First-principles data

Calculations on the (310) surface of Hf3TaN2 in Cmcm with r²SCAN yield a surface energy γ of 2.32 J m-2.
Calculations on the (01-12) ilmenite TiCdO<sub>3</sub> surface in R-3, no. 148 with r²SCAN yield a surface energy γ of 1.05 J m-2.
Calculations on the (11-20) surface of Sc6CoSb2 in P-62m with r²SCAN yield a surface energy γ of 1.12 J m-2.
With r²SCAN, we obtain for the (0001) ZnV<sub>2</sub>C MAX phase surface a surface energy γ of 1.94 J m-2.